First-principles data

Within PBEsol ΔSCF on r²SCAN+rVV10 geometries, an O atom (bonded to H and C, and to Zr of the surface; donating an H bond to O) of intact adsorbed CF3COOH on surface-hydroxylated m-ZrO₂(-111) (4.5 OH_br/nm²) (at a coverage of 0.75/nm²) (remark: not checked against measurements; at best metastable, as a reacted form is lower; a bond of the surface opens) is found to have a BE(O 1s) − BE(O 1s of O bonded to H and C in gaseous CF₃COOH) of -4.03 eV.
An O atom (bonded to 1 O at 1.45 Å and 2 Hf at 2.21 to 2.24 Å; 2.8 Å from the defect's centre; 3.0 Å into the amorphous HfO2 from the interface) at interstitial O (charge +2; 1.8 Å into the amorphous HfO2 from the interface) in a stack of amorphous HfO2 on amorphous SiO2 was studied in HSE06 ΔSCF (remark: atoms' shifts narrowly missed their lab check; one small model of the interface; includes a wider rearrangement of the stack; atoms move off their sites), where its ΔE_B(O 1s) referenced to the average line position inside the a-HfO₂ layer without the defect equals 3.39 eV.
An O atom (neighbours Ga at 1.83 Å (which has 4 O), In at 2.12 Å (5 O), In at 2.26 Å (6 O)) in amorphous In-Ga oxide (In:Ga = 1:2) (defect-free, quenched sample 5) was studied in r²SCAN ΔSCF (remark: not checked against measurements; a learned potential made the glass), where its O 1s core-level binding energy shift relative to the O average in the defect-free film equals 0.27 eV.
An O atom (neighbours Zn at 1.87 Å (which has 4 O), Ga at 1.91 Å (3 O), Zn at 2.00 Å (4 O), Zn at 2.14 Å (5 O); 2.58 Å from the defect) at an O vacancy holding one H (charge -1; as H on metal; the missing O was bonded to 1 Ga and 3 Zn; nearest metals Zn at 1.7 Å, Ga at 1.9 Å, Zn at 1.9 Å, Zn at 2.0 Å and Zn at 3.5 Å) in amorphous Ga-Zn mixed oxide with a molar Ga-to-Zn ratio of 1:2 was studied in LAK ΔSCF on r²SCAN geometries (remark: not checked against measurements; a learned potential made the glass; it may ionize in a larger cell; metals trap two of the electrons, and in HSE06 such forms are almost never as stable as charge +1; without the cell's charged background, about 0.2 eV higher per unit of positive charge), where its O 1s core-level binding energy shift relative to the O average in the defect-free film equals -0.51 eV.
An O atom (bonded to C and Ta; accepting 2 H bonds from O; one of 5 alike) of intact adsorbed Ta(OEt)5 on surface-hydroxylated (0001) α-Al₂O₃ (areal density of bridging OH = 15.3 nm⁻²) (at a coverage of 0.73/nm²) was studied in PBEsol ΔSCF on r²SCAN+rVV10 geometries (remark: not checked against measurements), where its core-level O 1s binding-energy shift (relative to O bonded to C and Ta in gaseous Ta(OEt)5) equals -0.96 eV.
An O atom (bonded to 2 Si at 1.57 to 1.59 Å with an angle of 154°; 2.5 Å from the defect's centre; 3.4 Å into the amorphous SiO2 from the electrode's outer plane) at interstitial O (1.8 Å into the amorphous SiO2 from the electrode's outer plane) in a stack of amorphous SiO₂ film with TiN(001) top and bottom electrodes and 1.7 × 10¹⁴ cm⁻² of extra oxygen was studied in PBEsol ΔSCF on r²SCAN geometries (remark: atoms' shifts narrowly missed their lab check; one small model of the interface; the shift's zero is unsure by a few tenths of an eV), where its O 1s CLS vs. the mean BE 3–5.5 Å from the metal in defect-free a-SiO₂ equals -0.31 eV, its initial-state binding-energy shift ΔE_init of O 1s w.r.t. the site average in pristine a-SiO₂ at a distance of 3 to 5.5 Å from the metal equals -0.58 eV and its final-state contribution to the O 1s core-level shift relative to the average line 3 to 5.5 Å from the metal in defect-free amorphous SiO₂ equals 0.27 eV.
Within r²SCAN ΔSCF, an O atom (neighbours Ga at 1.81 Å (which has 4 O), Ga at 1.93 Å (5 O), Zn at 1.97 Å (4 O); 2.85 Å from the defect) at an O vacancy (charge +2; the missing O was bonded to 2 Ga and 1 Zn; nearest metals Ga at 1.6 Å, Ga at 2.4 Å, Zn at 2.8 Å, Ga at 3.4 Å and Ga at 3.6 Å) in amorphous Ga-Zn mixed oxide with a molar Ga-to-Zn ratio of 5:1 (remark: not checked against measurements; a learned potential made the glass; without the cell's charged background, about 0.2 eV higher per unit of positive charge) is found to have an O 1s core-level binding energy shift relative to the O average in the defect-free film of -0.04 eV.
An O atom (of a hydroxyl; neighbours Ga at 2.00 Å (which has 6 O), In at 2.14 Å (6 O); H at 0.979 Å; 0.98 Å from the defect) at interstitial H (charge +1; as a hydroxyl; nearest metals Ga at 2.5 Å, In at 2.5 Å, Ga at 2.7 Å, In at 2.7 Å and Ga at 3.0 Å) in amorphous In-Ga mixed oxide with a molar In-to-Ga ratio of 3:1 was studied in LAK ΔSCF on r²SCAN geometries (remark: a learned potential made the glass; includes a lasting rearrangement of the glass; without the cell's charged background, about 0.2 eV higher per unit of positive charge), where its O 1s core-level binding energy shift relative to the O average in the defect-free film equals 1.51 eV.
Within HSE06 ΔSCF on r²SCAN geometries, an O atom (of a hydroxyl; neighbours In at 2.18 Å (which has 5 O), In at 2.26 Å (6 O), In at 2.26 Å (6 O); H at 1.032 Å; 1.03 Å from the defect) at interstitial H (charge +1; as a hydroxyl; nearest metals In at 2.4 Å, Zn at 2.5 Å, In at 2.6 Å, In at 2.7 Å and In at 3.0 Å) in amorphous InGaZnO_x (In/Ga/Zn molar ratio 5/1/6) (remark: a learned potential made the glass; without the cell's charged background, about 0.2 eV higher per unit of positive charge) is found to have an O 1s core-level binding energy shift relative to the O average in the defect-free film of 0.83 eV.
Within r²SCAN ΔSCF on r²SCAN+rVV10 geometries, an O atom (in CHCuO2; bonded to C and Cu; one of 2 alike) of the adsorbed product of the step O-Cu(hfac)* + HCOOH → O-Cu(O2CH)* + Hhfac (earlier: Cu(hfac)2 binds at O-H and loses hfac as Hhfac) on α-cristobalite SiO₂ (101) with silanol number α_OH = 4.9 nm⁻² (single silanols) (at a coverage of 0.61/nm²) (remark: not checked against measurements; the product may have lower forms) is found to have a ΔBE(O 1s) vs. O bonded to C in HCOOH(g) of -1.00 eV, an initial-state contribution to the O 1s core-level shift relative to O bonded to C in gas-phase HCOOH of 0.85 eV and a final-state term of ΔBE(O 1s) vs. gas-phase HCOOH (reference O bonded to C) of -1.85 eV.
Within r²SCAN ΔSCF, the O atom (of those within 4 Å) whose 1s level changes most at an O vacancy holding one H (charge +1) in amorphous InGaZnO_x (In/Ga/Zn molar ratio 1/3/2) (remark: not checked against measurements; a learned potential made the glass; without the cell's charged background, about 0.2 eV higher per unit of positive charge; some sites include a lasting rearrangement of the glass) is found to have a mean O 1s core-level binding-energy shift over the 3 sites bonded to 1 In, 2 Ga and 1 Zn (relative to the O mean in the defect-free film) of 0.44 eV.
An O atom (neighbours Zn at 1.90 Å (which has 4 O), Zn at 1.92 Å (3 O), In at 2.22 Å (5 O), Zn at 2.27 Å (5 O); 3.02 Å from the defect) at interstitial H (charge -1; as H on metal; nearest metals Zn at 1.6 Å, Zn at 1.6 Å, In at 2.9 Å, In at 2.9 Å and In at 3.2 Å) in amorphous In-Zn mixed oxide with a molar In-to-Zn ratio of 1:1 was studied in HSE06 ΔSCF on r²SCAN geometries (remark: not checked against measurements; a learned potential made the glass; usually not the lowest form at this charge; includes a lasting rearrangement of the glass; without the cell's charged background, about 0.2 eV higher per unit of positive charge), where its O 1s core-level binding energy shift relative to the O average in the defect-free film equals -0.16 eV.